Simulation summary

According to rev-vdW-DF2, adsorbed CO on Pt(111) has a shortest C–Pt bond length between adsorbate and surface of 2.10 Å and a length of the C–O bond in the adsorbed state of 1.19 Å.